Computed values

Task: estimate the HSE06 result for the (100) surface plane of CaPdPtGe2 [I-4m2, tetragonal] (slab thickness = 4.3 Å).
Answer: calculated electronic band gap 0.0 eV

Q: What does HSE06 give for the (010) surface plane of Cu2HgSiS3Se [Cm, monoclinic] (slab thickness = 7.8 Å)?
A: The calculated electronic band gap is 2.2 eV.

Task: estimate the r2SCAN+D3(BJ) result for a sheet of CuC3NH4I [P-1] (1 layer).
Answer: calculated electronic band gap 1.0 eV

Task: estimate the HSE06 result for the (001) surface plane of ScAu4 [I4/m, tetragonal] (slab thickness = 8.1 Å).
Answer: calculated electronic band gap 0.0 eV

Task: estimate the HSE06 result for BaZnO2 (barium zinc oxide) [Pna2_1, orthorhombic].
Answer: calculated electronic band gap 3.8 eV

In the lab, bulk NiS2 (pyrite, Pa-3) shows a band gap of 0.3 eV.
Task: estimate the LDA result for the (100) surface plane of NiS2 (nickel disulphide) [Pnnm, orthorhombic] (slab thickness = 13.6 Å).
Answer: calculated electronic band gap 0.0 eV

Task: estimate the PBE0 result for Rh2BiPS2 [P2_1, monoclinic].
Answer: calculated electronic band gap 1.8 eV

Task: estimate the HSE12s+SOC result for CaY2Au3 [P4/mmm, tetragonal].
Answer: calculated electronic band gap 0.0 eV

Task: estimate the r2SCAN result for a (110) film of HfTiNbSn (approx. thickness 12 Å, Pb instead of the outermost Sn).
Answer: calculated electronic band gap 0.0 eV

Q: What does HSE06 give for CaAg2S2 [P-3m1]?
A: The calculated electronic band gap is 1.8 eV.

Q: What does PBEsol give for the (0001) surface plane of Au8AgZn6 [R-3, rhombohedral] (slab thickness = 10.6 Å)?
A: The calculated electronic band gap is 0.0 eV.

Task: estimate the r2SCAN result for TiV2Ta3Ge3 [Amm2, orthorhombic].
Answer: calculated electronic band gap 0.0 eV

Q: What does HSE06+D3 give for a sheet of AlPSiS [P3m1, trigonal] (2 layers thick)?
A: The calculated electronic band gap is 1.7 eV.

Q: What does HSEsol give for the (100) surface plane of CoAu2Zn5 [I4/mmm, tetragonal] (slab thickness = 3.9 Å)?
A: The calculated electronic band gap is 0.0 eV.

Task: estimate the PBEsol result for the (11-20) surface plane of CoPdNi5 [R3m, rhombohedral] (slab thickness = 3.8 Å).
Answer: calculated electronic band gap 0.0 eV

Task: estimate the HSE06 result for Ta3Nb2Au [P4/mmm].
Answer: calculated electronic band gap 0.0 eV

Task: estimate the PBEsol result for the (001) surface plane of HfCoSi2 [Cmcm, orthorhombic] (slab thickness = 13.6 Å).
Answer: calculated electronic band gap 0.0 eV

Task: estimate the LDA result for Ir2AuZn3 [P4/mmm, tetragonal].
Answer: calculated electronic band gap 0.0 eV

Task: estimate the HSE06 result for the (010) surface plane of Mo3Ag [Cmmm, orthorhombic] (slab thickness = 8.7 Å).
Answer: calculated electronic band gap 0.0 eV

Q: What does r2SCAN give for Fe2PtB2 [P4/mbm]?
A: The calculated electronic band gap is 0.0 eV.

Q: What does HSE06 give for the (11-20) surface plane of ordered Hg0.25Zn0.75S0.75Se0.25 [R3m, rhombohedral] (slab thickness = 9.8 Å)?
A: The calculated electronic band gap is 2.5 eV.

Task: estimate the HSE12s result for the (110) surface plane of TaW2Mo [P4mm, tetragonal] (slab thickness = 4.5 Å).
Answer: calculated electronic band gap 0.0 eV

Q: What does HSE06 give for SrPbHf2O6 [Cm, monoclinic]?
A: The calculated electronic band gap is 3.8 eV.

Task: estimate the HSE06 result for Ba2CdAsBi [Cmc2_1, orthorhombic].
Answer: calculated electronic band gap 0.4 eV

Task: estimate the r2SCAN+D3(BJ) result for the (11-20) surface plane of CaAlAsO [P6_3mc, hexagonal] (slab thickness = 7.8 Å).
Answer: calculated electronic band gap 2.7 eV

Task: estimate the vdW-DF result for the (101) surface of Li6S2Se [I4/mmm] (7.9 Å film).
Answer: calculated electronic band gap 3.7 eV

Task: estimate the r2SCAN result for AgCu4Al2 [I4/mmm, tetragonal].
Answer: calculated electronic band gap 0.0 eV

Task: estimate the HSE06 result for CdGeBr4 [C2/m, monoclinic].
Answer: calculated electronic band gap 3.3 eV

Task: estimate the HISS result for a sheet of ZrTiSnS6 [R3] (2 layers) (remark: doubtful: the cells may differ in a second way, such as a distortion that only some of them made, so their differences needn't come from the stated change).
Answer: calculated electronic band gap 1.7 eV

Q: What does r2SCAN give for the (010) surface plane of AgIn2Te3I [Cm, monoclinic] (slab thickness = 11.1 Å)?
A: The calculated electronic band gap is 1.1 eV.

Task: estimate the HISS result for the (100) surface plane of Au5Ag2Cu [I4/mmm, tetragonal] (slab thickness = 4.0 Å).
Answer: calculated electronic band gap 0.0 eV

Task: estimate the GW (G0W0@PBE) result for the (001) surface plane of KLiO [Cmce, orthorhombic] (slab thickness = 6.4 Å).
Answer: calculated electronic band gap 3.9 eV